DFT results

Within transition-state theory on PBE0-D3(BJ), the gas-phase reaction SiH3(NSi2H6) + HF → SiH2F(NSi2H6) + H2 (NSi2H6: disilylamido) (remark: not checked against measurements; the barrier from the reactants' complex may be much higher) is found to have a log10(k′/s⁻¹), with k′ the pseudo-first-order rate constant at 100 Pa co-reactant and 200 °C of -8.4, a log10(k′/s⁻¹), with k′ the pseudo-first-order rate constant at 100 Pa co-reactant and 300 °C of -6.4 and a log10(k′/s⁻¹), with k′ the pseudo-first-order rate constant at 100 Pa co-reactant and 400 °C of -5.0.
Within transition-state theory on ωB97M(2)//PBE0-D3(BJ), the gas-phase reaction Si(NMe2)4 + NH3 → Si(NH2)(NMe2)3 + HNMe2 (remark: not checked against measurements; the barrier from the reactants' complex may be much higher) is found to have a log10(k′/s⁻¹), with k′ the pseudo-first-order rate constant at 100 Pa co-reactant and 200 °C of -15.4, a log10(k′/s⁻¹), with k′ the pseudo-first-order rate constant at 100 Pa co-reactant and 300 °C of -12.4 and a log10(k′/s⁻¹), with k′ the pseudo-first-order rate constant at 100 Pa co-reactant and 400 °C of -10.2.